Calculated properties

TPSS gives MgTaPtAu [P4mm] (1/1 superlattice) a density of states within about 0.4 eV of the Fermi level of 0.551 states/eV per atom.
DFT-r2SCAN predicts that TiWMn [I4mm] has a density of states within about 0.4 eV of the Fermi level of 0.434 states/eV per atom.
DFT-r2SCAN predicts that MoFePt2 [P4/mmm] has a density of states within about 0.4 eV of the Fermi level of 0.585 states/eV per atom, a spin polarisation near the Fermi level of -21.20 %, a shear modulus (Hill average) of 128.8 GPa, a Young's modulus (Hill average) of 329.2 GPa, an elastic constant C11 of 509.3 GPa and an elastic constant C12 of 70.79 GPa.
DFT-PBEsol gives NiAs-type titanium monosulfide a density of states within about 0.4 eV of the Fermi level of 0.554 states/eV per atom.
OFR2 predicts that Pt3PdCoNiSi6 [Pm] has a density of states within about 0.4 eV of the Fermi level of 0.166 states/eV per atom.
DFT-r2SCAN predicts that Sc4Au2ZnAl [R-3m] has a density of states within about 0.4 eV of the Fermi level of 0.739 states/eV per atom.
DFT (LDA) predicts that PdNi3Ge2 [P4mm] has a density of states within about 0.4 eV of the Fermi level of 0.281 states/eV per atom.
optB88-vdW gives Rh4CuAl3 [Pmmm] a density of states within about 0.4 eV of the Fermi level of 0.402 states/eV per atom.
DFT-r2SCAN predicts that Zr2InN [R-3m] has a density of states within about 0.4 eV of the Fermi level of 0.409 states/eV per atom.
SCAN predicts that CuIrAl10 [Pmmm] (1/1 superlattice) has a density of states within about 0.4 eV of the Fermi level of 0.319 states/eV per atom.
optB86b-vdW gives CaNiPdGeSi [P4/nmm] (1/1 superlattice) a density of states within about 0.4 eV of the Fermi level of 0.525 states/eV per atom.
mBEEF predicts that Y4Zn2MgAl [P4/mmm] (2/2 superlattice) has a density of states within about 0.4 eV of the Fermi level of 0.695 states/eV per atom.
DFT-HSE06 gives CuRuAl2 [P4/mmm] (3/3 superlattice) a density of states within about 0.4 eV of the Fermi level of 0.257 states/eV per atom.
DFT (LDA) gives ZrTaSeTe3 [P3m1] a density of states within about 0.4 eV of the Fermi level of 0.464 states/eV per atom.
DFT-PBEsol predicts that MgIrRuCoC [Pmm2] (4/4 superlattice) has a density of states within about 0.4 eV of the Fermi level of 0.824 states/eV per atom.
DFT-PBEsol gives MgCoNiIn [F-43m] a density of states within about 0.4 eV of the Fermi level of 0.670 states/eV per atom, a spin polarisation near the Fermi level of -3.61 % and a largest spin moment on one atom of 0.259 μB.